r²SCAN50 run on Ca4AsTe2Cl (I4/mmm) finished: calculated E_gap = 4.6 eV